Computed values

Calculations on an O vacancy with added N near the interface of SiO2 on Si(001) (model 3) (0.4 Å into the amorphous SiO2 from interface 1) with HISS (remark: one site in one model; shallow levels aren't counted; the defect moves or rebonds away from this site; its rebonding leaves an atom further out short of a bond) yield a stable defect charge at EF − EV = 0, with EV that of Si of 1 e and a stable charge state at the Si CBM of 0.00 e.